Computed values

Y3Pd3In2Sn (space group Amm2) by r2SCAN -> mean Bader basin volume (Y) 15.8 Å³, mean Bader basin volume (Pd) 24.9 Å³, mean Bader basin volume (In) 23.8 Å³, mean Bader basin volume (Sn) 25.4 Å³